First-principles data

hexagonal CuMgAs (P6₃mc, No. 186); PET-MAD-S 1.6 (machine-learned potential); formation enthalpy: -0.4 eV atom⁻¹
rhombohedral Sn₄PbSeTe₄ (R3m, No. 160); HSE; theoretical Eg (direct): 0.502 eV